First-principles data

| crystal | symmetry | case | method | remark | isotropic ²⁹Si hyperfine coupling a [MHz] | axial ²⁹Si hyperfine coupling b (A∥ = a + 2b) [MHz] |
|---|---|---|---|---|---|---|
| 4H-silicon carbide | - | Sc_Si defect, 4H polytype, charge 0, spin 1/2, on the quasi-cubic site of Si, about Cs symmetry, nucleus: Si with 4 C at 1.87 to 1.88 Å, 1.87 Å from the atom with the most spin, mean of 3 alike | HSE06 | the isotropic part lacks core polarization | 27.1 | -0.67 |
| diamond cubic silicon | Fd3̄m | Beᵢ defect, charge +1, spin 1/2, about D3d symmetry, nucleus: Si with 4 Si at 2.35 to 2.36 Å, 3.56 Å from the atom with the most spin, mean of 6 alike | HSE06 | the isotropic part lacks core polarization | -28.6 | -1.73 |